Computed values

Q: What does SevenNet-l3i5 (machine-learned potential) give for Br at the O position (site 3 of 4) in Ba2LaCu3O7 [P4mm, tetragonal] (1/28 substitution)?
A: The substitution energy is 2.53 eV.

Task: estimate the r2SCAN result for La at the vanadium position (site 3 of 3) in V5S8 [C2/m, monoclinic] (1/10 substitution).
Answer: substitution energy -1.46 eV

Q: What does LDA give for Ni substituting for Zr in ZrS3 [P21/m] (1 in 8) (remark: doubtful: it includes the strain energy of another functional's geometry)?
A: The substitution energy is 5.95 eV.

Task: estimate the PET-OMat-S (machine-learned potential) result for Hf at the Pt position in tetragonal Pt2Si (1/16 substitution) (remark: doubtful).
Answer: substitution energy 0.75 eV

Q: What does r2SCAN give for Bi at the Fe position in FeIn2Se4 [I-4, tetragonal] (1/5 substitution)?
A: The substitution energy is 1.10 eV.

Task: estimate the r²SCAN+rVV10 result for Pd at the Rh position in MgZrRh [Pnma, orthorhombic] (1/8 substitution).
Answer: substitution energy 0.20 eV

Q: What does r2SCAN give for Au at the Cu position in stannite Cu2HgSiTe4 [I-42m, tetragonal] (1/8 substitution)?
A: The substitution energy is 0.36 eV.

Q: What does PBEsol give for Ga at the Zn position in chalcopyrite ZnSiAs2 (1/8 substitution)?
A: The substitution energy is 0.76 eV.

Q: What does MACE-MPA-0+D3(BJ) (machine-learned potential) give for Ge at the Al position (site 2 of 3) in ScGa3Al3N7 [Cm, monoclinic] (1/9 substitution)?
A: The substitution energy is 2.36 eV.

Task: estimate the MACE-MPA-0 (machine-learned potential) result for Co substituting for Zn in MgRh4ZnGa2 [P4/mmm] (1 in 4).
Answer: substitution energy 1.42 eV

Q: What does PBEsol give for Cd substituting for Ca in CaPd3Au2 [P6/mmm] (1 in 6) (remark: doubtful)?
A: The substitution energy is 2.61 eV.

Task: estimate the r2SCAN result for Ce at the Nb position (12-fold site) in Nb5Se4 [I4/m, tetragonal] (1/15 substitution).
Answer: substitution energy 1.06 eV

Q: What does r²SCAN-L give for Sb at the S position (site 2 of 2) in SeS [P212121, orthorhombic] (1/16 substitution) (remark: doubtful: it includes the strain energy of another functional's geometry)?
A: The substitution energy is 0.26 eV.

Q: What does PBEsol give for Ti at the Sn position in Ag2InSnTe4 [I-42m, tetragonal] (1/4 substitution)?
A: The substitution energy is -0.66 eV.

Task: estimate the N12 result for vanadium at the Pt position in L12 PtCu3 (1/8 substitution).
Answer: substitution energy 1.85 eV

Task: estimate the HSE06 result for Cd at the Au position in LaPdAuIn [R3m, rhombohedral] (1/8 substitution).
Answer: substitution energy 0.60 eV

Task: estimate the MS0 result for Ga at the Au position in YAuAl [Pnma, orthorhombic] (1/8 substitution) (remark: doubtful: it includes the strain energy of another functional's geometry).
Answer: substitution energy 1.01 eV

Task: estimate the PBEsol result for P at the S position in ordered ZnS0.5Se0.25Te0.25 [P-4m2, tetragonal] (1/8 substitution).
Answer: substitution energy 1.76 eV

Q: What does r²SCAN+D3(BJ)-ATM+SOC give for P at the As position in CaTaAs2 [R-3m, rhombohedral] (1/14 substitution) (remark: doubtful: it includes the strain energy of another functional's geometry)?
A: The substitution energy is -0.38 eV.

Q: What does HSE06 give for Nb substituting for Sn in alpha-Sn [Fd-3m] (1 in 32) (remark: doubtful: it includes the strain energy of another functional's geometry)?
A: The substitution energy is 3.65 eV.

Q: What does MACE-MPA-0 (machine-learned potential) give for In at the Al position (7-fold site) in Sr3Au2Al7 [C2/m, monoclinic] (1/21 substitution)?
A: The substitution energy is 0.10 eV.

Q: What does r2SCAN give for Zr at the Th position (8-fold site) in Th5Pb3 [P63/mcm, hexagonal] (1/20 substitution)?
A: The substitution energy is 0.20 eV.

Task: estimate the WC result for Zn at the Be position in BeHgS2 [I-42d, tetragonal] (1/8 substitution) (remark: doubtful: it includes the strain energy of another functional's geometry).
Answer: substitution energy 0.62 eV

Task: estimate the PBEsol result for N at the S position (next to 3 Ge) in SnGe6S3Te4 [Cm, monoclinic] (1/6 substitution).
Answer: substitution energy 1.59 eV

Task: estimate the SevenNet-l3i5 (machine-learned potential) result for Ge at the Sn position (5-fold site) in Ba2Ag4InSn3 [C222, orthorhombic] (1/9 substitution).
Answer: substitution energy 0.23 eV

Task: estimate the r2SCAN result for Zn substituting for Mg in SrCa3Mg [Pm-3m] (1 in 6).
Answer: substitution energy -0.06 eV

Q: What does PET-OMAD-S (machine-learned potential) give for Ga at the Sn position (site 1 of 2) in InSn3Te4 [P4/mmm, tetragonal] (1/12 substitution)?
A: The substitution energy is 0.24 eV.

Q: What does SCAN+rVV10 give for Au at the Ga position in beta-GaSe [P63/mmc, hexagonal] (1/16 substitution) (remark: doubtful: it includes the strain energy of another functional's geometry)?
A: The substitution energy is 1.88 eV.

Q: What does PBEsol give for Zn at the Al position in Pt2Al [Pnma, orthorhombic] (1/8 substitution)?
A: The substitution energy is 1.34 eV.

Q: What does HSE06 give for Mg at the In position (site 3 of 3) in ordered In0.375Ga0.625P0.25As0.75 [P1, triclinic] (1/6 substitution) (remark: doubtful: it includes the strain energy of another functional's geometry)?
A: The substitution energy is 0.33 eV.

Task: estimate the PBEsol result for Co at the Fe position in Fe2MnSnN [P4/mmm, tetragonal] (1/12 substitution) (remark: doubtful).
Answer: substitution energy 0.03 eV

Task: estimate the PBEsol result for Fe substituting for Mo in MoIr3 [P63/mmc] (1 in 6).
Answer: substitution energy 1.05 eV